First-principles data

[ωB97M-V//ωB97X-D3(BJ)] gas-phase electron-impact dissociative ionization SiF3O + e⁻ → F⁺ + SiOF2 + 2e⁻ (remark: not checked against measurements): thermodynamic energy threshold E_thr at 0 K = 21.63 eV